DFT results

According to a search for surface states (r²SCAN), BeSi4O9 (space group C2) has a theoretical energy depth to which empty surface states extend into the bandgap of 0.43 eV, a theoretical extent of occupied surface states into the band gap of 0.00 eV and a theoretical total extent of surface states into the band gap of 0.43 eV.
According to a search for surface states (r²SCAN), rhombohedral Be2Ga5P5Se2 (space group #160) (remark: may differ on a face or cut of like energy) has a theoretical energy depth to which empty surface states extend into the bandgap of 0.48 eV, a theoretical extent of occupied surface states into the band gap of 0.00 eV and a theoretical total extent of surface states into the band gap of 0.48 eV.